HSE06 ΔSCF on r2SCAN geometries run on monoclinic zirconium oxide [P21/c], Ge_Zr–Nb_Zr center, charge +1, atom: Ge with 6 O at 1.86 to 2.15 Å, part of the defect (remark: such values missed their lab check) finished: Ge 2p core-level binding energy shift relative to substitutional Ge on the Zr site in charge state 0 = 0.15 eV